DFT results

Q: What does HSE06 give for CoKO2 (#129) (temperature: 300)?
A: The τ_4ph⁻¹/τ_tot⁻¹ for heat-carrying phonons at T = 300 K (HSE06, Boltzmann equation) is 12.0 % and the mean free path above which phonons carry half of the heat at 300 K (Boltzmann transport, HSE06) is 20.7 nm.

Task: estimate the HSE06 result for VSnMgO3F3 (#4) (temperature: 300).
Answer: τ_4ph⁻¹/τ_tot⁻¹ for heat-carrying phonons at T = 300 K (HSE06, Boltzmann equation) 4.4 % and mean free path above which phonons carry half of the heat at 300 K (Boltzmann transport, HSE06) 21.2 nm

Q: What does HSE06 give for PtCuF6 (#2) (temperature: 300)?
A: The τ_4ph⁻¹/τ_tot⁻¹ for heat-carrying phonons at T = 300 K (HSE06, Boltzmann equation) is 11.0 % and the mean free path above which phonons carry half of the heat at 300 K (Boltzmann transport, HSE06) is 10.3 nm.

Task: estimate the HSE06 result for VO2 (#87) (temperature: 300).
Answer: τ_4ph⁻¹/τ_tot⁻¹ for heat-carrying phonons at T = 300 K (HSE06, Boltzmann equation) 5.8 % and mean free path above which phonons carry half of the heat at 300 K (Boltzmann transport, HSE06) 69.2 nm